DFT results

* BN [Fmm2], neutral N vacancy, 24-atom cell, B-rich: rev-vdW-DF2 formation energy E_f 5.2 eV
* ordered Sn0.25Si0.75 [R-3m, No. 166], neutral silicon vacancy (next to 4 Si), 32-atom cell, Sn-rich: PET-OMat-S (machine-learned potential) formation energy E_f 3.2 eV
* NaCl-type LaAs, neutral arsenic vacancy, 54-atom cell, As-rich: MACE-MPA-0 (machine-learned potential) formation energy E_f 2.7 eV
* Al2Cu [Cmcm, No. 63], neutral aluminum vacancy (next to 6 Al and 6 Cu), 36-atom cell, Al-rich: GGA-PBEsol (remark: doubtful) formation energy E_f 0.5 eV
* MgHgSeTe [P3m1], neutral Se vacancy, 36-atom cell, from the pure elements: GGA-PBEsol formation energy E_f 2.3 eV
* ordered Sc0.8Al0.2N [R-3m, No. 166], neutral antisite aluminum on the scandium sublattice (site 1 of 2), 40-atom cell, from the pure elements: GGA-PBE formation energy E_f 2.0 eV
* A-type Gd2O3, neutral oxygen vacancy (6-fold site), 30-atom cell, O-rich: MACE-MPA-0 (machine-learned potential) formation energy E_f 5.3 eV
* TaSiC2 [P63mc, No. 186], neutral silicon vacancy, 32-atom cell, from the pure elements: revPBE (remark: doubtful: it includes the strain energy of another functional's geometry) formation energy E_f 3.9 eV
* matlockite (PbFCl) [P4/nmm], neutral Pb interstitial, 24-atom cell, from the pure elements: DFT-LDA (remark: doubtful: it includes the strain energy of another functional's geometry) formation energy E_f 2.9 eV
* ordered Ge0.5Si2.5N4 [Pm, No. 6], neutral nitrogen vacancy (site 1 of 8), 28-atom cell, from the pure elements: PBE+D3(BJ) (remark: doubtful: it includes the strain energy of another functional's geometry) formation energy E_f 4.4 eV
* In3Al2P3As2 [Cm, No. 8], neutral indium vacancy (site 2 of 3), 30-atom cell, from the pure elements: LAK (remark: doubtful: it includes the strain energy of another functional's geometry) formation energy E_f 3.2 eV
* Cr2GaC MAX phase [P63/mmc, No. 194], neutral chromium vacancy, 32-atom cell, from the pure elements: PET-OMat-S (machine-learned potential) formation energy E_f 1.8 eV